## CaCuZn2Se4 [I-42m]
PET-MAD-S 1.6 (machine-learned potential) results
volume: 24.9 Å³/atom

## orthorhombic Cu₂ZnSiS₂Se₂ [Fmm2]
DFT (PBEsol) results
volume: 19.2 Å³/atom